First-principles data

r2SCAN+rVV10 with independent particles and HSE06's gap, at long wavelengths predicts that Li$_{4}$CaSn$_{4}$Te$_{7}$ (P2$_{1}$/m) has a Δn(ω→0) in the IPA of 0.257 and a static refractive index in the independent-particle approximation of 4.24.
r2SCAN+rVV10 with independent particles and HSE06's gap, at long wavelengths predicts that In$_{3}$Ta$_{3}$O$_{6}$(BO$_{3}$)$_{2}$ (P-62m) has a Δn(ω→0) in the IPA of 0.031 and a static refractive index in the independent-particle approximation of 2.28.
r2SCAN+rVV10 with independent particles and HSE06's gap, at long wavelengths predicts that Sn$_{2}$P$_{2}$Se$_{6}$ (P2$_{1}$/c) has a Δn(ω→0) in the IPA of 0.082 and a static refractive index in the independent-particle approximation of 3.15.
r2SCAN with independent particles and HSE06's gap, at long wavelengths gives tetragonal Sr$_{2}$MgWO$_{6}$ a Δn(ω→0) in the IPA of 0.007 and a static refractive index in the independent-particle approximation of 2.04.
r2SCAN+rVV10 with independent particles and HSE06's gap, at long wavelengths gives InTe (R3m) a Δn(ω→0) in the IPA of 0.129 and a static refractive index in the independent-particle approximation of 2.99.
r2SCAN+rVV10 with independent particles and HSE06's gap, at long wavelengths gives BaSrSbO$_{4}$ (P1) a Δn(ω→0) in the IPA of 0.095 and a static refractive index in the independent-particle approximation of 2.08.
r2SCAN+rVV10 with independent particles and HSE06's gap, at long wavelengths predicts that Y$_{3}$HgInCl$_{12}$ (C2/m) has a Δn(ω→0) in the IPA of 0.138 and a static refractive index in the independent-particle approximation of 2.05.
r2SCAN+rVV10 with independent particles and HSE06's gap, at long wavelengths predicts that Cd$_{3}$Zn$_{2}$(PO$_{4}$)$_{2}$ (P2$_{1}$/c) has a Δn(ω→0) in the IPA of 0.463 and a static refractive index in the independent-particle approximation of 2.15.
r2SCAN with independent particles and HSE06's gap, at long wavelengths predicts that AgTi2(AsO4)3 (R-3c) has a Δn(ω→0) in the IPA of 0.040 and a static refractive index in the independent-particle approximation of 1.89.
r2SCAN with independent particles and HSE06's gap, at long wavelengths gives Hg$_{2}$Sb$_{4}$O$_{5}$Br$_{4}$ (P2$_{1}$/c) a Δn(ω→0) in the IPA of 0.251 and a static refractive index in the independent-particle approximation of 2.15.
r2SCAN+rVV10 with independent particles and r2SCAN+rVV10's gap, at long wavelengths gives BiSBr (C2/m) a Δn(ω→0) in the IPA of 0.313 and a static refractive index in the independent-particle approximation of 2.86.
r2SCAN+rVV10 with independent particles and r2SCAN+rVV10's gap, at long wavelengths gives hexagonal Na$_{3}$Sb a Δn(ω→0) in the IPA of 0.017 and a static refractive index in the independent-particle approximation of 2.77.
Experiment gives Mg2Ge (Fm-3m) a refractive index of 3.73. r2SCAN with independent particles and G0W0's gap, at long wavelengths gives antifluorite Mg2Ge (Fm-3m) a Δn(ω→0) in the IPA of 0.000 and a static refractive index in the independent-particle approximation of 3.54.
r2SCAN with independent particles and HSE06's gap, at long wavelengths gives K2Cd(SeO3)2 (R-3m) a Δn(ω→0) in the IPA of 0.143 and a static refractive index in the independent-particle approximation of 1.77.
r2SCAN with independent particles and HSE06's gap, at long wavelengths gives Ba$_{2}$CuO$_{2}$F (R-3m) a Δn(ω→0) in the IPA of 0.077 and a static refractive index in the independent-particle approximation of 1.82.
r2SCAN with independent particles and HSE06's gap, at long wavelengths gives NaCa$_{4}$Ta$_{3}$S$_{12}$ (I-42d) a Δn(ω→0) in the IPA of 0.058 and a static refractive index in the independent-particle approximation of 2.22.
r2SCAN+rVV10 with independent particles and HSE06's gap, at long wavelengths gives NaCaNbS4 (Pnma) a Δn(ω→0) in the IPA of 0.107 and a static refractive index in the independent-particle approximation of 2.24.
r2SCAN+rVV10 with independent particles and HSE06's gap, at long wavelengths predicts that CsZnPSe$_{4}$ (I222) has a Δn(ω→0) in the IPA of 0.186 and a static refractive index in the independent-particle approximation of 2.13.
r2SCAN+rVV10 with independent particles and HSE06's gap, at long wavelengths predicts that CuGaCl$_{4}$ (P-42c) has a Δn(ω→0) in the IPA of 0.022 and a static refractive index in the independent-particle approximation of 1.81.
r2SCAN+rVV10 with independent particles and HSE06's gap, at long wavelengths gives Hg4SbCl5 (P1) a Δn(ω→0) in the IPA of 1.088 and a static refractive index in the independent-particle approximation of 2.65.
r2SCAN+rVV10 with independent particles and r2SCAN+rVV10's gap, at long wavelengths gives Li$_{2}$SiTe$_{3}$ (Cmc2$_{1}$) a Δn(ω→0) in the IPA of 0.164 and a static refractive index in the independent-particle approximation of 2.60.
r2SCAN+rVV10 with independent particles and HSE06's gap, at long wavelengths gives K$_{2}$S (Pnma) a Δn(ω→0) in the IPA of 0.017 and a static refractive index in the independent-particle approximation of 1.83.
r2SCAN with independent particles and HSE06's gap, at long wavelengths predicts that LiMoO$_{2}$(AsO$_{4}$) (Pna2$_{1}$) has a Δn(ω→0) in the IPA of 0.120 and a static refractive index in the independent-particle approximation of 1.87.
r2SCAN+rVV10 with independent particles and HSE06's gap, at long wavelengths gives NaZnP (P4/nmm) a Δn(ω→0) in the IPA of 0.140 and a static refractive index in the independent-particle approximation of 2.80.
r2SCAN with independent particles and G0W0's gap, at long wavelengths gives SrAl2Se4 (I422) a Δn(ω→0) in the IPA of 0.089 and a static refractive index in the independent-particle approximation of 2.18.
r2SCAN+rVV10 with independent particles and HSE06's gap, at long wavelengths predicts that NaCdP (P4/nmm) has a Δn(ω→0) in the IPA of 0.164 and a static refractive index in the independent-particle approximation of 3.03.
r2SCAN with independent particles and HSE06's gap, at long wavelengths predicts that KWSbO$_{6}$ (Imma) has a Δn(ω→0) in the IPA of 0.062 and a static refractive index in the independent-particle approximation of 1.97.
r2SCAN+rVV10 with independent particles and HSE06's gap, at long wavelengths predicts that Hg$_{3}$Nb$_{2}$O$_{2}$F$_{8}$ (Cm) has a Δn(ω→0) in the IPA of 1.013 and a static refractive index in the independent-particle approximation of 2.19.
Experiment gives Nb2O5 (B, C2/c) a refractive index of 2.64 (at 632.8 nm). r2SCAN with independent particles and HSE06's gap, at long wavelengths gives Nb$_{2}$O$_{5}$ (I4$_{1}$/amd) a Δn(ω→0) in the IPA of 0.174 and a static refractive index in the independent-particle approximation of 2.27.
r2SCAN+rVV10 with independent particles and HSE06's gap, at long wavelengths gives Ba$_{2}$SbCl (R-3m) a Δn(ω→0) in the IPA of 0.017 and a static refractive index in the independent-particle approximation of 2.54.
r2SCAN with independent particles and G0W0's gap, at long wavelengths gives ordered Sr$_{0.5}$Ca$_{0.5}$Al$_{2}$Se$_{4}$ (P422) a Δn(ω→0) in the IPA of 0.090 and a static refractive index in the independent-particle approximation of 2.19.
r2SCAN with independent particles and HSE06's gap, at long wavelengths predicts that AgTiO(AsO$_{4}$) (P2$_{1}$/c) has a Δn(ω→0) in the IPA of 0.170 and a static refractive index in the independent-particle approximation of 2.03.